| formula | symmetry | functional | atomic volume [Å³/atom] |
|---|---|---|---|
| Ba₂CdTeO₆ | R3̄ | r2SCAN meta-GGA | 15 |
| YAg₂Sn₂ | I4/mmm | r2SCAN meta-GGA | 23 |